{"compound": "AlZnCu4TiSc", "space_group": "P4/mmm", "method": "HISS", "computed E_gap [eV]": 0.00}